[DFT-r2SCAN] cubic O2Zn (#205): splitting of the top two valence bands = 0.00 eV
[DFT-r2SCAN] Ac2Zr2O7 (Fd-3m): splitting of the top two valence bands = 0.00 eV
[DFT-r2SCAN] monoclinic O8RhS2Tl (#12): splitting of the top two valence bands = 0.26 eV
[DFT-r2SCAN] delafossite AgO2Rh (#166): splitting of the top two valence bands = 0.22 eV
[DFT-r2SCAN] BaCd2(AsO4)2 (R-3): splitting of the top two valence bands = 0.00 eV
[DFT-r2SCAN] monoclinic F5RhZn (#15): splitting of the top two valence bands = 0.11 eV
[DFT-r2SCAN] beta-P4Ru: splitting of the top two valence bands = 0.21 eV
[DFT-r2SCAN] cubic CaH6NaRh (#216): splitting of the top two valence bands = 0.00 eV
[DFT-r2SCAN] orthorhombic Ag2F8HfSr (#47): splitting of the top two valence bands = 0.19 eV
[r2SCAN+rVV10] C11H9N3O (P-1): splitting of the top two valence bands = 0.01 eV
[r2SCAN+rVV10] orthorhombic Ba2Bi2Sn (#36): splitting of the top two valence bands = 0.43 eV
[DFT-r2SCAN] tetragonal CaGe2P2 (#105): splitting of the top two valence bands = 1.03 eV
[DFT-r2SCAN] orthorhombic As4S9Sr3 (#33): splitting of the top two valence bands = 0.00 eV
[r2SCAN+rVV10] monoclinic LaRb3Se6Tb2 (#12): splitting of the top two valence bands = 0.00 eV
[r2SCAN+rVV10] cubic CeCs2I6 (#225): splitting of the top two valence bands = 0.00 eV
[r2SCAN+rVV10] monoclinic AlBr5Ge (#9): splitting of the top two valence bands = 0.40 eV